First-principles data

PET-OMat-S (machine-learned potential) gives MgScAu₂Si₂ (P6̄m2, hexagonal) (remark: without LO-TO splitting) a highest phonon wavenumber at q = 0 (without LO–TO splitting) of 319 1/cm.
DFT-PBEsol gives HfTiNiSi₂ (I4̄m2, tetragonal) (remark: without LO-TO splitting) a highest phonon wavenumber at q = 0 (without LO–TO splitting) of 518 1/cm.
PET-OMat-S (machine-learned potential) gives SnGeSSe (Pmmn, orthorhombic) (remark: without LO-TO splitting) a highest phonon wavenumber at q = 0 (without LO–TO splitting) of 223 1/cm.
DFT-PBEsol gives CoOsF₆ (R3̄, rhombohedral) (remark: without LO-TO splitting) a highest phonon wavenumber at q = 0 (without LO–TO splitting) of 577 1/cm.